A defect pair of gallium substituting for zirconium and nitrogen substituting for oxygen in baddeleyite (zirconium oxide) (charge +3, spin 1/2, on the O site with 3 Zr at a mean 2.09 Å, about C1 symmetry, nucleus: Zr with 6 O at 2.00 to 2.29 Å and 1 N at 2.79 Å, 2.79 Å from the atom with the most spin) was studied in PBEsol on HSE06 geometries (remark: the isotropic part lacks core polarization), where its axial ⁹¹Zr hyperfine coupling b (A∥ = a + 2b) equals -2.38 MHz.